Calculated properties

As1 Cr1 Ti1 (Pnma) / r2SCAN / Ti 3d PDOS at E<sub>F</sub> (states/eV/Ti atom): 0.37 / Cr 3d PDOS at E<sub>F</sub> (states/eV/Cr atom): 0.26 / As 4s PDOS at E<sub>F</sub> (states/eV/As atom): 0.005 / As 4p PDOS at E<sub>F</sub> (states/eV/As atom): 0.032
Ge4 Pd3 Sn1 Sr2 (P-4m2) / r2SCAN / Sr 4d PDOS at E<sub>F</sub> (states/eV/Sr atom): 0.27 / Pd 4d PDOS at E<sub>F</sub> (states/eV/Pd atom): 0.22 / Sn 5s PDOS at E<sub>F</sub> (states/eV/Sn atom): 0.049 / Sn 5p PDOS at E<sub>F</sub> (states/eV/Sn atom): 0.14 / Ge 4s PDOS at E<sub>F</sub> (states/eV/Ge atom): 0.055 / Ge 4p PDOS at E<sub>F</sub> (states/eV/Ge atom): 0.38
Ca1 Ga5 Pd1 Pt1 (Imm2) / r2SCAN / Ca 3d PDOS at E<sub>F</sub> (states/eV/Ca atom): 0.18 / Pd 4d PDOS at E<sub>F</sub> (states/eV/Pd atom): 0.15 / Pt 5d PDOS at E<sub>F</sub> (states/eV/Pt atom): 0.19 / Ga 4s PDOS at E<sub>F</sub> (states/eV/Ga atom): 0.043 / Ga 4p PDOS at E<sub>F</sub> (states/eV/Ga atom): 0.23
B7 Co4 Ta3 (Cmcm) / r2SCAN / Ta 5d PDOS at E<sub>F</sub> (states/eV/Ta atom): 0.38 / Co 3d PDOS at E<sub>F</sub> (states/eV/Co atom): 0.75 / B 2p PDOS at E<sub>F</sub> (states/eV/B atom): 0.092
B1 Hf6 Sn2 (P-62m) / r2SCAN / Hf 5d PDOS at E<sub>F</sub> (states/eV/Hf atom): 0.55 / B 2p PDOS at E<sub>F</sub> (states/eV/B atom): 0.056 / Sn 5s PDOS at E<sub>F</sub> (states/eV/Sn atom): 0.005 / Sn 5p PDOS at E<sub>F</sub> (states/eV/Sn atom): 0.11
Au2 Ba1 Bi1 Sn1 (P2<sub>1</sub>/m) / r2SCAN+rVV10 / Ba 5d PDOS at E<sub>F</sub> (states/eV/Ba atom): 0.35 / Au 5d PDOS at E<sub>F</sub> (states/eV/Au atom): 0.090 / Sn 5s PDOS at E<sub>F</sub> (states/eV/Sn atom): 0.050 / Sn 5p PDOS at E<sub>F</sub> (states/eV/Sn atom): 0.47 / Bi 6s PDOS at E<sub>F</sub> (states/eV/Bi atom): 0.019 / Bi 6p PDOS at E<sub>F</sub> (states/eV/Bi atom): 0.41
Bi2 Cs1 Tl6 (P4/mmm) / r2SCAN+rVV10 / Tl 6s PDOS at E<sub>F</sub> (states/eV/Tl atom): 0.097 / Tl 6p PDOS at E<sub>F</sub> (states/eV/Tl atom): 0.47 / Bi 6s PDOS at E<sub>F</sub> (states/eV/Bi atom): 0.049 / Bi 6p PDOS at E<sub>F</sub> (states/eV/Bi atom): 0.55
K3BaCe2O6 (C2/m) / r2SCAN+U / Ba 5d PDOS at E<sub>F</sub> (states/eV/Ba atom): 0.030 / Ce 5d PDOS at E<sub>F</sub> (states/eV/Ce atom): 0.005 / Ce 4f PDOS at E<sub>F</sub> (states/eV/Ce atom): 4.47 / O 2p PDOS at E<sub>F</sub> (states/eV/O atom): 0.009